Computed values

[G0W0@r2SCAN] La2MgMnO6 [R-3], start: r²SCAN: fundamental gap from single-shot GW on top of r²SCAN = 4.34 eV, minimum spin-conserving direct band gap (r2SCAN+G0W0) = 4.39 eV, splitting between majority- and minority-spin conduction band minima in r²SCAN-based G0W0 = 0.00 eV, spin splitting ΔE_VBM (G₀W₀/r²SCAN) = 0.00 eV
[r2SCANh] Cd2SnSiP4 [I-4]: calculated band-gap energy = 2.11 eV
[HSE06 with spin-orbit coupling where it matters, at 300 K] AgFeCl5 [C2/c] (remark: without spin-orbit coupling): n-type DOS effective mass m_d* at the HSE06 level = 2.39 m_e
[r2SCAN+rVV10] rosiaite-type strontium metaantimonate: net magnetic moment μ = 0.00 μ_B/atom
[r2SCAN+U] CuFeO3 [C2/m]: average volume per atom = 11.3 Å^3/atom
[AMSET (on r2SCAN's bands)] NaAsS2 [P21/c]: μ_n (photodiode) = 28.7 cm²/(V s), hole mobility in the photodiode = 14.4 cm²/(V s)
[perturbation theory (r2SCAN)] Al4Bi3As [P-43m], temperature: 900, bands: hse06, carriers: electrons, doping: 19: high-frequency dielectric constant ε_∞ used in the AMSET calculation = 13.2
[r2SCAN] Ruddlesden-Popper K3Zn2F7: r2SCAN-BTE phonon thermal conductivity at 300 K, maximised over all directions = 2.37 W m-1 K-1
[r2SCAN, harmonic] Rh4ZnSi2 [P4/mmm]: minimum optical phonon frequency at q = 0 (r2SCAN, imaginary given as negative) = 121 cm⁻¹, largest vibrational wavenumber at the Brillouin-zone centre (r2SCAN, LO shift omitted) = 382 cm⁻¹, lowest phonon frequency at cell-doubling wave vectors from r2SCAN (negative values denote imaginary modes) = 65 cm⁻¹, largest imaginary phonon frequency (r2SCAN, given as negative, 0 if none) = 0 cm⁻¹, highest r2SCAN phonon frequency = 382 cm⁻¹, average phonon frequency (r2SCAN) = 218 cm⁻¹
[r2SCAN] Sr3ZnTa2O9 [P-3m1]: density = 7.13 g/cc, energy relative to competing phases = -11 meV per atom, cohesion energy = 6.32 eV atom⁻¹
[HSE06] Sc2V3O8 [C2]: calculated direct band gap = 1.70 eV
[r2SCAN+U] α-magnesium orthogermanate: net magnetic moment μ = 0.00 μ_B/atom